Simulation summary

Cs2MgI4 (I4/mmm), (100)-oriented surface, 14.5 Å film / r2SCAN meta-GGA / theoretical bandgap energy: 2.94 eV
Cs2CuMnCl6 (I4/mmm), (100) surface, 7.2 Å film / r2SCAN meta-GGA / E_vac − E_VBM: 5.83 eV
MgGa2Te4 (R-3m) / r²SCAN+D3(BJ) / hole effective mass (harmonic mean over directions): 0.968 m0
marcasite FeS2 (Pnnm), (100) surface, 4.4 Å film / r2SCAN meta-GGA / work function φ: 4.75 eV
SrCa2Au (P4mm) / rMS-RPBEl / density of states within about 0.4 eV of the Fermi energy: 0.830 states/eV per atom
BaCaO2 (Pnma), substitutional Rb on the Ba site (Rb_Ba), 1 in 8 / BLYP (remark: doubtful: it includes the strain energy of another functional's geometry) / ΔE_sub: 3.68 eV
AuIn3, film with its surfaces parallel to the (100) planes, about 10 Å thick, with Ag for the outermost In / r2SCAN meta-GGA (remark: doubtful: the cells may differ in a second way, such as a distortion that only some of them made, so their differences needn't come from the stated change) / density of states within about 0.2 eV of the Fermi energy: 0.465 states/eV per atom
In3GaPAs3 (P1), Sb substituting for As (next to 4 In), 1 in 12 / DFT (PBEsol) (remark: doubtful: the k-points may have missed a band edge, or a crossing of bands) / theoretical E_gap (HOMO-LUMO): 0.043 eV